First-principles data

With r2SCAN+rVV10, we obtain for the NaCl(110)/GeSe(001) interface, coincidence cell 2 a W_sep of 0.265 J/m2, a shortest interfacial contact distance of 3.12 angstrom and an interface dipole potential of -0.161 eV.
Calculations on the ZrSe2(0001)/BiO2(111) interface with r2SCAN+rVV10 yield a W_sep of 0.755 J/m2, a shortest interfacial contact distance of 1.77 angstrom and an interface dipole potential of -0.766 eV.
With r2SCAN+rVV10, we obtain for the LaRh(010)/BaSnO3(110) interface, coincidence cell 2 (remark: this method failed a lab check: work of separation) a W_sep of 1.85 J/m2.
With r2SCAN+rVV10, we obtain for C2/m Al2O3(100) on R-3m LiCoO2(10-14) a W_sep of 2.33 J/m2, a shortest interfacial contact distance of 1.90 angstrom and an interface dipole potential of 0.557 eV.